Computed values

| crystal | symmetry | theory | distance to the next valence band [eV] |
|---|---|---|---|
| C₈H₅NOS₂ | Pna2₁ | r2SCAN+rVV10 | 0.00 |
| K2BiUO6 | P4/m | DFT-r2SCAN | 0.73 |